GGA-PBEsol gives TiTe (P-6m2, no. 187) an elastic modulus C13 of 77.37 GPa, an elastic modulus C33 of 217.1 GPa, an elastic modulus C44 of 107.4 GPa, a ν_VRH of 0.227, a longitudinal sound speed in the polycrystalline material of 5.167 km/s and an isotropic aggregate VS of 3.072 km/s.
GGA-PBEsol predicts that LiMgPdSn-type AlNiCoMn has a formation energy of -0.36 eV atom⁻¹.
r2SCAN+D3(BJ)+SOC predicts that HgGaF4 (P-1) has a formation energy of -2.33 eV atom⁻¹.
OFR2 gives Mn3N (P6322, no. 182) (remark: not the ground state) a calculated band gap Eg of 0.00 eV.